Calculated properties

With r²SCAN, we obtain for FeTa3B7 [Cmcm, orthorhombic] a shortest B–B bond length of 1.70 Å, a dNN(Fe–B) of 2.14 Å and a dNN(Ta–B) of 2.37 Å.
With r²SCAN, we obtain for HfPd8Sn2 [C2/m] a dNN(Pd–Sn) of 2.64 Å, a dNN(Hf–Pd) of 2.76 Å and a shortest Pd–Pd bond length of 2.76 Å.
With r2SCAN+U, we obtain for VMnMg30O32 [P4/mmm, tetragonal] a dNN(Mg–O) of 2.05 Å, a dNN(V–O) of 2.10 Å and a dNN(Mn–O) of 2.12 Å.
With r2SCAN+rVV10, we obtain for Rb2HfSe3 [Cmcm] a dNN(Hf–Se) of 2.45 Å and a dNN(Rb–Se) of 3.43 Å.
Calculations on Cd3CaBr8 [R-3m, rhombohedral] with r2SCAN+rVV10 yield a dNN(Cd–Br) of 2.79 Å and a dNN(Ca–Br) of 2.87 Å.
With r2SCAN+rVV10, we obtain for AuSr2Te [Cmcm, orthorhombic] a shortest Au–Au bond length of 2.94 Å and a dNN(Sr–Te) of 3.23 Å.
With r²SCAN, we obtain for zinc tin trioxide [Pnma, orthorhombic] a dNN(Zn–O) of 2.00 Å and a dNN(Sn–O) of 2.03 Å.
Calculations on Y8GeTe3Se3 [R-3m, rhombohedral] with r2SCAN+rVV10 yield a dNN(Y–Se) of 2.83 Å, a dNN(Y–Ge) of 2.84 Å and a dNN(Y–Te) of 3.06 Å.
With r2SCAN+rVV10, we obtain for C6H12BNO6 [C2221] a dNN(H–N) of 1.02 Å, a dNN(C–H) of 1.09 Å, a dNN(C–O) of 1.22 Å and a dNN(B–O) of 1.43 Å.
With r²SCAN, we obtain for Ti2Ac2O7 [Cmc2_1, orthorhombic] a dNN(Ti–O) of 1.78 Å and a dNN(Ac–O) of 2.49 Å.
Calculations on SnNi6La12 [Im-3, cubic] with r²SCAN yield a shortest Ni–Ni bond length of 2.56 Å, a dNN(La–Ni) of 2.76 Å and a dNN(La–Sn) of 3.69 Å.
With r²SCAN, we obtain for AgAuZn5 [P4/mmm] a dNN(Au–Zn) of 2.62 Å and a dNN(Ag–Zn) of 2.74 Å.
Calculations on Au5Rb4Cs3O2 [Immm, orthorhombic] with r²SCAN yield a dNN(Au–O) of 2.01 Å, a dNN(Rb–O) of 2.77 Å, a dNN(Cs–O) of 2.81 Å and a dNN(Rb–Au) of 3.45 Å.
With r²SCAN, we obtain for Ru2NbSc [P4/mmm, tetragonal] a dNN(Nb–Ru) of 2.71 Å and a dNN(Sc–Ru) of 2.79 Å.
Calculations on PuZnCa2O6 [P2_1/c, monoclinic] with r2SCAN+U yield a dNN(Pu–O) of 2.03 Å, a dNN(Zn–O) of 2.07 Å and a dNN(Ca–O) of 2.34 Å.
Calculations on bismuth orthotantalate [C2/c, monoclinic] with r²SCAN yield a dNN(Ta–O) of 1.94 Å and a dNN(Bi–O) of 2.34 Å.
Calculations on AlTi4C2Sb [P-6m2, hexagonal] with r²SCAN yield a dNN(Ti–C) of 2.13 Å, a dNN(Ti–Al) of 2.89 Å and a dNN(Ti–Sb) of 2.90 Å.
Calculations on SnBa2P2 [P2_1/c, monoclinic] with r2SCAN+rVV10 yield a dNN(Sn–P) of 2.49 Å and a dNN(Ba–P) of 3.15 Å.
With r²SCAN, we obtain for CsAgC2 [P42/mmc] a shortest C–C bond length of 1.24 Å, a dNN(Ag–C) of 2.02 Å and a dNN(Cs–C) of 3.47 Å.
With r²SCAN, we obtain for NiBaSi [P2_13, cubic] a dNN(Ni–Si) of 2.31 Å and a dNN(Ba–Ni) of 2.87 Å.
Calculations on In4Au2Ba3 [C2/m, monoclinic] with r²SCAN yield a dNN(Au–In) of 2.91 Å, a dNN(Ba–In) of 3.40 Å and a dNN(Ba–Au) of 3.41 Å.
With r2SCAN+rVV10, we obtain for Sr5InS6 [C2/m] a dNN(In–S) of 2.94 Å and a dNN(Sr–S) of 2.98 Å.
With r²SCAN, we obtain for Rb2KScF6 [I4/m] a dNN(Sc–F) of 2.02 Å, a dNN(K–F) of 2.55 Å and a dNN(Rb–F) of 2.87 Å.
Calculations on In2Mg2Ba [I4/mmm, tetragonal] with r²SCAN yield a shortest In–In bond length of 2.88 Å, a dNN(Mg–In) of 2.96 Å and a dNN(Ba–In) of 3.76 Å.